Calculated properties

According to r²SCAN+rVV10, (Ba, Ta)-codoped t-HfO2 (P42/nmc) with dopants on 6.25% and 12.5% of cation sites, respectively (stress-free, one quasi-random Hf26Ta4Ba2O64 cell) (remark: the tetragonal cell is distorted, and is tetragonal only on average) has an effective coordination number of Ta of 5.9, an average bond length of Ta of 2.007 Å, an effective coordination number of Hf of 6.4, an average bond length of Hf of 2.127 Å, an effective coordination number of Ba of 7.9 and an average bond length of Ba of 2.568 Å.